First-principles data

Q: What does RPA@PBEsol//r²SCAN+rVV10 give for NH3 on the (101) surface of α-cristobalite SiO2 carrying 4.9 Si–CH3 groups per nm² (coverage 0.61 per nm², intact) (remark: not checked against measurements)?
A: The electronic adsorption energy ΔE_ads, exothermic negative is -0.16 eV.